First-principles data

compound	symmetry	system	theory	remark	result
(100)-oriented tetragonal K2NaNbO4 surface	I-4	8.6 Å film	HSE06 hybrid DFT	doubtful: it includes the strain energy of another functional's geometry	surface energy 0.41 J/m2
Pb4SSeTe2	Pm	neutral S-on-Se antisite, 32-atom cell	revPBE0	-	calculated widest gap near the Fermi level 1.319 eV; calculated gap between filled and empty levels 1.319 eV